According to DFT-r2SCAN, rhombohedral SrPbSe2 in R-3m (with the lattice vectors of CaPbSe2) has a mean nearest-neighbour distance of 3.038 Å and an average of the 6 shortest interatomic distances from the Sr site of 3.037 Å.
According to DFT-HSE06, RhNiSi4 in R-3m has a c33 of 278.6 GPa, a c44 of 50.15 GPa, a ν_H of 0.370, a longitudinal sound velocity v_l (polycrystalline) of 6.633 km s⁻¹, a v_t (polycrystal) of 3.013 km s⁻¹ and a Debye temperature derived from elastic moduli of 421.0 K.
According to rVV10, AlCl2I in C2/m (on the lattice of GaCl2I) (remark: without LO-TO splitting) has a highest-frequency Γ mode without LO–TO splitting of 519 cm⁻¹.
According to DFT (LDA), rhombohedral Ba4As2BrI in R-3m has a G_VRH of 17.27 GPa, a Young's modulus (Voigt–Reuss–Hill average) of 44.15 GPa, a c11 of 59.70 GPa, a c12 of 19.34 GPa and a c13 of 25.00 GPa.
At the evGW@r2SCAN level, Ga5NAs4 in I-4m2 shows a theoretical band-gap energy of 0.89 eV.
At the r2SCAN-L level, orthorhombic Al4NAs3 in Amm2 ((010) plane strained biaxially by +3%) shows a strain energy of 16.12 meV/atom and an avg. in-plane stress (+ = tension) of 4.477 GPa.
According to DFT-r2SCAN, Rh2CdPb3 in Fmmm (remark: without LO-TO splitting) has a highest-frequency Γ mode without LO–TO splitting of 170 cm⁻¹.
According to DFT-HSE06, tetragonal VNb in P4/nmm has a density of states within about 0.2 eV of the Fermi energy of 1.185 states/eV per atom and an average Fermi velocity of 4.677 10⁵ m/s.
According to DFT-HSE06, rhombohedral VB2 in R-3m (uniaxial strain ε = -0.8% along [0001]) has a theoretical band-gap energy of 0.00 eV. In experiments on unstrained VB2 (P6/mmm), the band gap is 0 eV (a metal, no gap).
At the PET-OMat-S (machine-learned potential) level, orthorhombic VWIrPt in Pmmm shows a V/N of 14.7 Å^3/atom.
At the DFT (LDA) level, tetragonal K2SrMgBi2 in P-4m2 shows a conduction-band effective mass of 0.09 mₑ.
At the r2SCAN+rVV10 level, trigonal ZrTi2Te6 in P-31m shows a V/N of 28.5 Å^3/atom.